First-principles data

We ran ωB97M-V//PBE0-D3(BJ) on the gas-phase reaction VH4 + NH3 → VH3(NH2) + H2 (remark: not checked against measurements) and found that its reaction enthalpy ΔHr at T = 298 K is -127.4 kJ mol⁻¹, its Gibbs free energy change of the reaction at 298 K and 1 bar is -123 kJ mol⁻¹, its Gibbs free energy change of the reaction at 500 K and 1 bar is -121 kJ mol⁻¹ and its Gibbs free energy change of the reaction at 700 K and 1 bar is -121 kJ mol⁻¹. We ran PW6B95-D3(BJ)//ωB97X-D3(BJ) on the gas-phase formation of In(SiH3)Cl2 and HCl from InCl3 and SiH4 by silylation (remark: not checked against measurements) and found that its enthalpy change of the reaction at 298 K is 51.3 kJ mol⁻¹. We ran PBE0-D3(BJ)//ωB97X-D3(BJ) on the gas-phase reaction Hf(CH3O)(MeCp)2(CH3) + C6H5OH → Hf(OC6H5)(CH3O)(MeCp)2 + CH4 (second reactant: a molecular model of a phenolic hydroxyl; surface modeled: an oxidised carbon mask, or a resist) (remark: not checked against measurements) and found that its enthalpy change of the reaction at 298 K is -172.5 kJ mol⁻¹. We ran CCSD(T)//PBE0-D3(BJ) on the gas-phase reaction CH3C(CH3)NCCH → CH3CNCCH + CH3 (remark: not checked against measurements) and found that its reaction enthalpy ΔrH at T = 298 K is 389.1 kJ mol⁻¹.